Calculated properties

When the reaction Hhfac → C5HF6O2* + H* (by C-H scission; Hhfac = hexafluoroacetylacetone (enol)) on bare W(110) slab (1.13 nm² cell, gas at 10 Pa) is calculated with transition-state theory on r²SCAN+rVV10 (remark: this method missed its lab check on sticking probabilities; assumes that the H is carried off; with estimated vibrations), the log10 of the site-normalized net reaction rate in s⁻¹ at 150 °C, with competing channels neglected is 0.9, the log10 of the site-normalized net reaction rate in s⁻¹ at 250 °C, with competing channels neglected is 3.3, the log10 of the site-normalized net reaction rate in s⁻¹ at 350 °C, with competing channels neglected is 4.1 and the log10 of the site-normalized net reaction rate in s⁻¹ at 450 °C, with competing channels neglected is 4.1.

When H2 adsorbed on amorphous WO3 with 4.1 OH per nm² (a model of tungsten's native oxide), carrying the product of O-H* + MoO2Cl2 → O-MoO2Cl* + HCl (1.46 nm² cell) is calculated with HSE06-D3(BJ)//r²SCAN+rVV10 (remark: not checked against measurements; one patch of a glass that a learned potential made; the precursor's own reaction is doubtful), the adsorption energy for molecular (undissociated) adsorption, negative if favourable is -0.05 eV.

We ran r²SCAN+rVV10 on a free-standing (100) film of 8 cation layers cut from polar orthorhombic (Pca21) HfO2 (polar axis c, in-plane lattice relaxed, with areas as cut, bare) (remark: the same calculation in HSE06 missed its lab check; the k-mesh can miss a band edge) and found that its IE from the bulk valence band edge (two-face mean) is 8.26 eV.

When an H on metal at an O vacancy holding two H (charge 0) in amorphous mixed oxide of indium, gallium and zinc in the atomic proportions 3:1:1 is calculated with DFT-r2SCAN (remark: such values missed their lab check, which had only other elements; a learned potential made the glass), the ²H C_Q magnitude (mean of 8 sites) is 0.067 MHz, the ²H C_Q magnitude (min. of 8 sites) is 0.058 MHz, the max. absolute ²H QCC (C_Q, 8 sites) is 0.076 MHz and the ²H NQCC (C_Q) magnitude scatter (1σ, N = 8 sites) is 0.007 MHz.

When XeF₂ on the chlorinated rutile TiO₂(110) surface carrying 2.6 terminal and 2.6 bridging Cl atoms per nm² (coverage 0.87 per nm², intact) is calculated with ωB97M-V//r²SCAN+rVV10 (remark: not checked against measurements; depends on the slab's thickness; at best metastable, as a reacted form is lower in r2SCAN+rVV10), the adsorbate binding energy Eb (more negative = stronger binding) is -1.20 eV.

When the gas-phase dissociative electron attachment e⁻ + Si(O)MeF → Si(O)Me + F⁻ is calculated with B2GP-PLYP-D3(BJ)//ωB97X-D3(BJ) (remark: not checked against measurements), the thermochemical threshold at 0 K is 3.01 eV.

We ran r²SCAN+rVV10//rev-vdW-DF2 on the CH₃C adlayer on the N-terminated ε-TaN(10-11) surface (1.12 nm² cell) (remark: not checked against measurements; the surface itself rearranges; lies above a mixture of thinner and denser layers in rev-vdW-DF2) and found that its mean reaction energy per adsorbate for forming the adlayer from CH₄(g) and H₂(g), at 8.0 nm⁻² is 2.25 eV.

When the solution-phase reaction Zr(OH)₃(OZr(OH)₃) + H₃PO₄ = Zr(OH)₃(OP(O)(OH)₂) + Zr(OH)₄ (as written, in water) (undissociated molecules at 1 mol/L in pure water, no explicit solvent) is calculated with LC-ωPBE-D3(BJ)/SMD//B3LYP-D4 (remark: checked against only a few measurements), the Gibbs free energy of reaction at 25 °C is -23.1 kJ/mol.